Computed values

compound  symmetry  system  theory  remark  E$_{surf}$ [J m⁻²]
Rh1 Ta2  I4/mcm, tetragonal  (101) face, 11.9 Å thick  optB88-vdW  doubtful: it includes the strain energy of another functional's geometry  2.76
N2 O1 Zr2  I4/mmm, tetragonal  (101) face, 3.8 Å thick  DFT (PBEsol)  -  0.97